First-principles data

MeCp adsorbed on Rh(211) / r2SCAN+rVV10//rev-vdW-DF2 (remark: the same calculation in rev-vdW-DF2 missed its lab check; the slab's lower magnetic state isn't used) / ΔEf [CH4(g)/H2(g) reference]: 4.39 eV
InGaZnO4 in a low-density amorphous state at 5.24 g/cm³, Zn atom (bonded to 4 O; 2.44 Å from the defect) at an O vacancy (charge +2; the missing O was bonded to 1 In, 1 Ga and 1 Zn; nearest metals Ga at 2.1 Å, In at 2.4 Å, Zn at 2.4 Å, Zn at 2.8 Å and In at 3.2 Å) / DFT-r2SCAN (remark: such values missed their lab check; a learned potential made the glass) / ⁶⁷Zn NMR quadrupolar coupling parameter C_Q: 37.4 MHz / electric-field-gradient (EFG) asymmetry η: 0.42
monoclinic HfO2 (P21/c), Sc on Hf's site next to interstitial H, charge 0, C1 symmetry, atom: the defect's H, with 1 O and 1 Sc as neighbours / DFT-r2SCAN / O-H-Sc angle: 74 ° / H···O distance to the nearest acceptor that the O–H bond points toward: 1.81 Å / D···A distance (O–H···O, nearest acceptor faced by the bond): 2.6 Å / θ(O-H...O) to the closest acceptor in front of the O-H bond: 135 °
gas-phase reaction ZnCl2(NCMe) → ZnCl2 + MeCN, NCMe: acetonitrile / a collision-limit estimate on ωB97M-V//PBE0-D3(BJ) (remark: not checked against measurements) / upper limit of log10 k∞ (k∞ in s⁻¹) at 200 °C: 8.6 / upper limit of log10 k∞ (k∞ in s⁻¹) at 300 °C: 9.7 / upper limit of log10 k∞ (k∞ in s⁻¹) at 400 °C: 10.5
bulk AlF3 crystal (R-3c), etch reaction AlF3(s) + Hhfac(g) → AlF2(hfac)(g) + HF(g) / ωB97M-V//r2SCAN+rVV10 (remark: only r2SCAN+rVV10 has a lab check's verdict) / total reaction energy per atom removed: 2.32 eV
SiO2(101) (α-cristobalite, 4.9 single silanols/nm²), band of the bend of OH bonded to Si (mixed with the Si-O stretch of OH bonded to Si; the higher in wavenumber of 2 such; one mode per cell) at the reacting site after the step O-H* + SiH2I2 → O-SiH2I* + HI, computational cell 1.6 nm² in area / rev-vdW-DF2 (remark: not checked against measurements; the product may have lower forms) / out-of-plane IR intensity per cell: 130 km/mol
Lu-doped polar orthorhombic Hf0.5Zr0.5O2 (Pca2₁) with Lu on 6.25% of cation sites and charge-compensating vacancies on 1.56% of O sites, single-domain (111) epitaxial film at -2% in-plane biaxial strain, single Hf15Zr15Lu2O63 SQS, 1 ∥ long axis, 3 ∥ polarization defined relative to the fluorite phase / DFT-PBEsol (remark: not checked against measurements) / piezoelectric strain coefficient d33,f of a clamped thin film, normal to the film plane: -2.94 pm/V
the aqueous equilibrium [Co(C2H8N2)(H2O)4]²⁺ + C2H8N2 ⇌ [Co(C2H8N2)2(H2O)2]²⁺ + 2 H2O, ligand, in any protonation state: ethylenediamine / PBE0-D3(BJ)/SMD//B3LYP-D4 with no outer waters (remark: the same calculation in ωB97M-V/SMD missed its lab check; the method's mean absolute error on like measurements is 8.8 log units) / log10 of the stability constant at 25 °C: 10.7
gaseous Nb(SH)3, name: tris(sulfanyl)niobium / ωB97M-V without VV10//ωB97X-D3(BJ) / total dipole moment: 1.13 D
bixbyite In2O3 (Ia-3, cubic), substitutional chromium on the indium site, charge 0, spin 3/2, on the In site with 6 O at a mean 2.18 Å, about S6 symmetry, nucleus: O with 4 In at 2.13 to 2.22 Å, 4.09 Å from the atom with the most spin, mean of 6 alike / PBEsol on HSE06 geometries / isotropic hyperfine parameter a for ¹⁷O: -3.74 MHz / oxygen-17 anisotropic hyperfine constant b, defined by A∥ = a + 2b: -0.19 MHz / ¹⁷O quadrupole coupling constant: 1.29 MHz / net unpaired spin inside the atomic Voronoi polyhedron: 0.007 electrons
a parallel bilayer of boron phosphide on MoS2 in AbA Ca stacking, sites lettered from the bottom, anions in capitals, strained to a common lattice / optB86b-vdW (remark: not checked against measurements; sensitive to the choice of valence shells) / energy relative to AbA Bc stacking: 39.74 meV per unit cell / van der Waals gap (distance between facing atomic planes): 3.529 Å
clean TiN(100) vs. amorphous Si3N4 (4.3 NH2/nm², 4.3 NH/nm²), initial uptake of RuO4 after the inhibitor butanethiol (100 Pa; a full layer wherever it stays), precursor partial pressure 10 Pa / transition-state theory on rev-vdW-DF2//r2SCAN+rVV10 (no better than guessing on published processes) (remark: this method missed its lab check on sticking probabilities; first steps on ideal surfaces, not a film's selectivity; one patch of a glass that a learned potential made; the slab has a lower form; this approach missed its lab check on selectivity; uptake on TiN(100) is rough) / log10 of the uptake rate on TiN(100) over that on Si3N4 at 150 °C: -5.4 / log10 of the uptake rate on TiN(100) over that on Si3N4 at 250 °C: -3.7
single copper adatom on copper (100) with zinc on a quarter of the top-layer lattice sites / transition-state theory on PBEsol with r2SCAN+rVV10's prefactor (remark: not checked against measurements; the added element's arrangement is assumed; the prefactor is assumed, and may be tenfold off) / rate per path of the adatom exchange mechanism with a surface-layer atom at 25 °C: 1.4 s⁻¹ / rate per path of the adatom exchange mechanism with a surface-layer atom at 100 °C: 440 s⁻¹ / rate per path of the adatom exchange mechanism with a surface-layer atom at 250 °C: 310000 s⁻¹ / rate per path of the adatom exchange mechanism with a surface-layer atom at 400 °C: 1.2e+07 s⁻¹
aqueous oxidation of the Si-H bond of Si(SiH3)3-H (a cluster model of silicon) by peracetic acid with HF, +3 explicit H2O, [preassociated etchant] = 1 M, one-step oxidation / ωB97M-V/SMD//B3LYP-D4 (remark: this method missed its lab check; B3LYP-D4 and ωB97M-V disagree, so the saddle may be misplaced; probably too high, as this functional overestimates saddles with a long O-O bond) / contribution of the gas-phase electronic energy to Δ‡G at T = 25 °C: 114.4 kJ mol⁻¹ / solvation contribution to the Gibbs free energy of activation (implicit solvent, 25 °C): -16.1 kJ mol⁻¹ / ZPE correction to the activation free energy at 25 °C: -7.5 kJ mol⁻¹ / thermal correction to ΔH‡ at 25 °C (ZPE not included): 3.9 kJ mol⁻¹ / entropic barrier −TΔS‡ at 25 °C: 45.8 kJ mol⁻¹
the reaction Al(CH3)ClI* → AlClI* + CH3* on Al/Sc-terminated Al3Sc(111) / optB88-vdW//rev-vdW-DF2 (remark: this method puts whole depositions too far uphill) / reaction energy relative to isolated adsorbed species, without coadsorbate interactions: 0.48 eV
CHNCHC(ads) on CoSi(100) with Co/Si termination / rev-vdW-DF2 / shortest C–Si bond length between adsorbate and surface: 1.82 Å / shortest C–Co bond length between adsorbate and surface: 2.02 Å / shortest N–Co bond length between adsorbate and surface: 1.95 Å / C–C bond length in the adsorbate: 1.42 Å / d_C–H of the adsorbed species: 1.10 Å / r_max(C–N), adsorbate-internal bonds: 1.37 Å
the Σ31 (7-32)[11-2] symmetric tilt grain boundary in fcc Ir / PBEsol + Landauer transport (remark: the same calculation in r2SCAN missed its lab check) / resistance-area product: 0.491 fΩ m² / electron reflection coefficient R (mean): 50.1 % / Landauer G/A: 1.021 ×10¹⁵ S/m²
gaseous IrF2⁻, triplet, anion of: iridium difluoride / PBE0-D3(BJ)//ωB97X-D3(BJ) (remark: the singlet is spin-contaminated, so the true gap is probably about twice this) / Eel(S = 0) − Eel(S = 1): 0.40 eV
solid Y(C11H20NO2)3 (C11H20NO2 has SMILES COCCN=C(C)C=C([O-])C(C)(C)C), hypothetical P-1 molecular crystal with 2 formula units in the primitive cell, packing taken from the Er analog / rev-vdW-DF2 / mass per unit volume: 1.263 g/cm³
gas-phase electron–TaF2Cl2 collision process yielding the TaFCl2⁺ fragment ion, a neutral F atom and 2 free electrons / B2GP-PLYP-D3(BJ)//ωB97X-D3(BJ) (remark: not checked against measurements) / thermochemical onset at 0 K: 13.54 eV
m-O2Zr, substitutional tellurium on the oxygen site, O sublattice position coordinated by 4 Zr atoms, mean separation 2.21 Å, total spin magnetization 0 μB (charge state +6), 1 μB (charge state +5) / DFT-r2SCAN (remark: it has rearranged away from the named sites; one charge is never the lowest (negative U); an unsure charge correction; such energies were too low in their lab check) / vertical PL energy, conduction band electron captured by the defect at q = +6: 1.21 eV
Al-doped polar orthorhombic HfO2 (Pca2₁) with Al on 6.25% of cation sites and charge-compensating vacancies on 1.56% of O sites, single-domain (111) epitaxial film at +2% in-plane biaxial strain, single Hf30Al2O63 SQS, 1 ∥ long axis, 3 ∥ polarization defined relative to the fluorite phase / r2SCAN+rVV10 / clamped-ion piezoelectric constant e33: 0.46 C/m2 / e33 − e33^(0), with e33^(0) the clamped-ion term: -1.81 C/m2 / frozen-ion elastic constant C33: 450 GPa
Ca-substituted m-phase Hf0.5Zr0.5O2 (P21/c) with a Ca cation fraction of 6.25% and a compensating O-vacancy fraction of 3.12%, fully relaxed Hf15Zr15Ca2O62 supercell, one special quasi-random structure / DFT-r2SCAN (remark: not checked against measurements) / short lattice constant of the pseudocubic cell: 5.148 Å / intermediate edge length of the pseudocubic cell: 5.221 Å / pseudocubic long-axis length: 5.322 Å
amorphous indium gallium zinc oxide with an atomic ratio of In:Ga:Zn = 3:1:2, Zn atom (bonded to 4 O at 1.98 to 2.01 Å), defect-free, melt-quenched sample 2 / r2SCAN with semicore states (remark: such values missed their lab check; a learned potential made the glass) / ⁶⁷Zn NMR quadrupolar coupling parameter C_Q: -16.9 MHz